Within PBE, a two-dimensional crystal of ordered Cd0.5Zn0.5Br2 (same cell size and shape as CdZnCl4) (remark: doubtful) is found to have an electron effective mass of 0.43 m_0. ordered In0.25Ga0.25Al0.5N in P3m1, no. 156 was studied in PBE, where its electron effective mass equals 0.22 m_0. Within PBE+D3, B2Al5P2As5 in R3m is found to have an electron effective mass of 0.13 m_0. ZnPtO3 in Cmcm (at 4 GPa) was studied in r2SCAN, where its electron effective mass equals 0.84 m_0. Within revTPSS, ordered Ba0.5Sr0.5HfO3 in P4/mmm, no. 123 (biaxial ε∥ = -2%, (001) plane) is found to have an electron effective mass of 0.46 m_0. ordered Mg0.75Zn0.25S0.75Se0.25 in Pm, no. 6 was studied in r2SCAN, where its electron effective mass equals 0.23 m_0. Within revTPSS, HfAl2BaO6 in P4/mmm, no. 123 is found to have an electron effective mass of 0.52 m_0. ordered Ba0.5Sr0.5ZrO3 in Fm-3m, no. 225 was studied in PBE, where its electron effective mass equals 0.49 m_0. Within PBEsol+D3(BJ), Sr3AsSb in Pm-3m (remark: doubtful: the gap is so narrow that the bands may be inverted) is found to have an electron effective mass of 0.03 m_0. Within PBEsol, AlScLa2O6 in I4/m, no. 87 (+1.6% equibiaxial strain in (001), other strain components zero) is found to have an electron effective mass of 0.71 m_0. ordered AlTa0.5Nb0.5O4 in Cm, no. 8 was studied in PBE, where its electron effective mass equals 1.48 m_0. SnSi6C7 in R3m (-2.25% uniaxial strain along [0001]) was studied in PBEsol, where its electron effective mass equals 0.39 m_0. Within PBE, VNbO5 in Cc, no. 9 (uniaxial strain ε = +3% along [001]) (remark: doubtful) is found to have an electron effective mass of 1.63 m_0. Within LDA, InK3Cl6 in Fm-3m, no. 225 is found to have an electron effective mass of 0.43 m_0. Within r2SCAN, BeSc2P2S in P-6m2 (at 1.5 GPa) is found to have an electron effective mass of 0.61 m_0. LiInHf2O6 in Pmm2 (at 12 GPa) was studied in rev-vdW-DF2, where its electron effective mass equals 0.51 m_0. SnZnLa2O6 in R-3, no. 148 was studied in PBEsol, where its electron effective mass equals 0.54 m_0. Within PBEsol, SnZnO3 in R32, no. 155 is found to have an electron effective mass of 0.18 m_0. h-BN was studied in vdW-DF, where its electron effective mass equals 0.54 m_0. ScGaB2N4 in P-42m was studied in PBEsol, where its electron effective mass equals 1.12 m_0. SnSiO3 in Pm-3m, no. 221 was studied in PBEsol, where its electron effective mass equals 0.32 m_0. La3Ge2N3O4 in I-4m2, no. 119 was studied in LAK, where its electron effective mass equals 0.32 m_0. Within PBEsol, Ag3NbS4 in P-43m (remark: doubtful) is found to have an electron effective mass of 1.34 m_0. La2SSe2 in P-6m2 was studied in PBEsol, where its electron effective mass equals 0.88 m_0.